Rb3KGa4H4 (space group Pm) by PBEsol => excess enthalpy over a mechanical mixture of R-3m KGaH and R-3m RbGaH 1.007 meV per atom